NH2/NH-terminated amorphous Si3N4 (4.3 NH2/nm², 4.3 NH/nm²), band of the rock of NH2 bonded to Si (mixed with the motion of the slab's own bonds; Si-N stretch of NH2 bonded to Si; the lower in wavenumber of 2 such; 4 modes per cell) at the reacting site before the step N-H* + HfCl4 → N-HfCl3* + HCl, 1.2 nm² per periodic cell / r²SCAN+rVV10 (remark: one small patch, and a learned potential made the glass) / share of the named motion in the band: 49 %
α-cristobalite SiO2(101) surface with 4.9 single silanol groups per nm², band of the bend of OH bonded to Si (mixed with the Si-O stretch of OH bonded to Si; the higher in wavenumber of 2 such; one mode per cell) at the reacting site after the step Hf-O-H* + SiCl4 → Hf-O-SiCl3* + HCl (earlier: HfCl4 binds at O-H and loses Cl as HCl, then H2O replaces the grafted group's Cl with OH, releasing HCl (three times)), 1.6 nm² per periodic cell / r²SCAN+rVV10 (remark: the product may have lower forms) / share of the named motion in the band: 71 %
bare Mo(110), band of the in-plane vibration of H bonded to three Mo (mixed with the up-and-down vibration of H bonded to three Mo; the lower in wavenumber of 2 such; one mode per cell) at the reacting site after the step AlHMe2 → AlMe2* + H*, 1.1 nm² cell / r²SCAN+rVV10 (remark: the product may have lower forms) / share of the named motion in the band: 63 %
clean Si(001)-2×1, band of the wag of H bonded to Ge and Si (mixed with the torsion of GeH2 bonded to Ge; one mode per cell) at the reacting site after the step Ge2H6(g) → Ge2H5* + H* (at neighbouring atoms of two dimers in one row (bare Si and bare Ge)), 2.4 nm² cell / r²SCAN+rVV10 (remark: the product may have lower forms) / share of the named motion in the band: 55 %
bare Rh(111), band of the rock of CH2 bonded to C and two Rh (one mode per cell) at the reacting site before the step Et* + H* → C2H6 (earlier: C2H6 dissociates at a bond to H), 1.0 nm² cell / r²SCAN+rVV10 / share of the named motion in the band: 77 %
bare Ru(0001) surface, band of the antisymmetric deformation of CH3 bonded to N (mixed with the umbrella of CH3 bonded to N; the higher in wavenumber of 2 such; 2 modes per cell) at the reacting site after the step SiMe3* → SiMe2* + Me* (earlier: SiMe3(NMe2) dissociates at its bond to NMe2), 1.0 nm² per periodic cell / r²SCAN+rVV10 (remark: the product may have lower forms) / share of the named motion in the band: 75 %